DFT results

| compound | space group | case | theory | remark | result |
|---|---|---|---|---|---|
| Ti3AlB4 | Pmmm, orthorhombic | neutral B antisite on the Al site, 32-atom cell | r2SCAN meta-GGA | - | density of states N(E) averaged over approximately E_F ± 0.4 eV 0.390 states/eV per atom |
| Rb3AuSn4 | Pmmn | (100) surface, 10.6 Å film | DFT (PBEsol) | - | E_surf 0.28 J/m² |
| L12 Pt3Ag | Pm-3m | Pb substituting for Ag, 1 in 8 | DFT (PBEsol) | - | substitution energy 0.04 eV |
| HP3-silicon disulfide | - | Pd substituting for Si, 1 in 8 | r2SCAN meta-GGA | - | a 5.667 angstrom; unit-cell edge length c 8.461 angstrom; average bond length at the dopant site (4 nearest neighbors) 2.286 angstrom; per-atom volume change ΔV/V_0 1.639 % |
| Ru6NiAl7 | R-3, rhombohedral | Hg substituting for Al (next to 2 Ni and 6 Ru), 1 in 14 | DFT (PBEsol) | - | substitution energy 2.92 eV |
| CaAg11Zn | P-1, triclinic | - | r2SCAN meta-GGA | - | density of states N(E) averaged over approximately E_F ± 0.4 eV 0.297 states/eV per atom |
| HfMoN | P4/nmm, tetragonal | (100) face, 9.5 Å film | DFT-LDA | doubtful: it includes the strain energy of another functional's geometry | E_surf 3.42 J/m² |
| scheelite-type lanthanum arsenate | - | Sn substituting for As, 1 in 4 | DFT (PBEsol) | - | substitution energy 2.07 eV |
| LaY2In | I-4m2 | (100) surface, 7.1 Å film | vdW-DF-cx | - | density of states N(E) averaged over approximately E_F ± 0.2 eV 1.634 states/eV per atom |
| Sc3BiTe2 | - | (001)-cut slab, about 12 Å thick (on the ordered crystal's own axes), with S for the outermost Te | HSE06 hybrid DFT | - | workfunction 3.01 eV |
| NiV2F12 | P-1 | - | rVV10 | - | net magnetization 0.13 μB/atom |
| Si8Ge5Sn3 | P3m1 | Mn substituting for Si (site 5 of 8), 1 in 24 | rev-vdW-DF2 | doubtful: the moment doesn't fit the electron count, so bands are partly filled on this k-mesh | M_tot per cell 3.502 μB; highest spin moment of any atom 3.310 μB |
| LaZnRhGe2 | I-4m2, tetragonal | (100) face, 4.2 Å film | DFT (PBEsol) | - | calculated bandgap energy 0.00 eV |
| Sc2InAl2N5 | Imm2 | (010) surface, 6.6 Å film | r2SCAN+D3(BJ)-ATM | doubtful: it includes the strain energy of another functional's geometry | E_surf 1.29 J/m² |
| 3R-ScCuO2 | - | Gd substituting for Sc, 1 in 7 | HSE06 hybrid DFT | - | M_tot per cell 7 μB; highest spin moment of any atom 6.920 μB |
| Zr2TiGa2 | C2/m | Mo substituting for Ti, 1 in 7 | r2SCAN+SOC | - | density of states N(E) averaged over approximately E_F ± 0.4 eV 0.874 states/eV per atom |
| CaSc2MoO6 | R3, rhombohedral | N substituting for O (4-fold site), 1 in 24 | r2SCAN+rVV10 | - | M_tot per cell 7 μB; highest spin moment of any atom 1.207 μB |
| Be2Re | P63/mmc | (10-10) surface, 11.3 Å film | HSE06 hybrid DFT | - | density of states N(E) averaged over approximately E_F ± 0.2 eV 0.316 states/eV per atom |
| InP | - | (110) film, about 10 Å thick, with As for the outermost P | DFT (PBEsol) | - | ionization potential (IP) 4.94 eV |
| La4GeAsS2 | P2/m, monoclinic | neutral S vacancy defect (site 2 of 2), 32-atom cell | DFT-LDA | - | density of states N(E) averaged over approximately E_F ± 0.4 eV 0.384 states/eV per atom |
| SrNi2Si2 | I4/mmm | (101) surface, 11.2 Å film | r2SCAN meta-GGA | - | density of states N(E) averaged over approximately E_F ± 0.2 eV 0.603 states/eV per atom |
| ordered Ta0.25Nb0.75Mo | Pmmm, orthorhombic | neutral Mo vacancy defect (next to 4 Nb and 4 Ta), 32-atom cell, from the pure elements | SG4 | doubtful: it includes the strain energy of another functional's geometry | formation energy E_f 3.60 eV |
| TiFeIrGa | F-43m, cubic | Ru substituting for Ir, 1 in 8 | DFT (PBEsol) | - | density of states N(E) averaged over approximately E_F ± 0.4 eV 0.398 states/eV per atom |
| ordered Ba0.25Sr0.75Po | Pm-3m, cubic | - | PET-MAD-S 1.6 (machine-learned potential) | - | compression modulus 33 GPa |
| LaFeO3 (lanthanum orthoferrite) | Imma, orthorhombic | neutral Fe vacancy defect, 40-atom cell | HSE12 | doubtful: the run may have ended in a false, metastable or unconverged electronic or spin state | M_tot per cell 28 μB; highest spin moment of any atom 4.136 μB |
| ZrNi6Si4 | P-6m2, hexagonal | Al substituting for Si (6-fold site), 1 in 12 | PET-MAD-S 1.6 (machine-learned potential) | - | substitution energy 0.40 eV |
| Cd2ZnSeTe2 | I-4m2, tetragonal | neutral Te antisite on the Se site, 30-atom cell | MN15 | - | calculated largest spacing between adjacent energy levels near the Fermi level 2.420 eV; calculated E_gap (HOMO-LUMO) 2.420 eV |
| ordered Sn0.2Ge0.8 | I4_1/a, tetragonal | - | LDA+SOC | - | density of states N(E) averaged over approximately E_F ± 0.4 eV 0.053 states/eV per atom |
| NiCu2Al | I4/mmm | - | r2SCAN+rVV10 | - | density of states N(E) averaged over approximately E_F ± 0.4 eV 0.416 states/eV per atom |
| Ba8RhPtAg2 | P2/m | neutral Ba vacancy (next to 2 Ag and 1 Rh), 24-atom cell, from the pure elements | HSE06 hybrid DFT | doubtful: it includes the strain energy of another functional's geometry | formation energy E_f 1.53 eV |
| InSb2Se | - | neutral Se antisite on the In site in a sheet, 36-atom cell | HSE06 hybrid DFT | doubtful | workfunction 5.56 eV |
| ordered W0.5Mo0.5S0.5Se1.5 | P2_1/m, monoclinic | 2D sheet, 1 layer | r2SCAN+D3(BJ)-ATM | - | energy of cleavage 0.32 J/m² |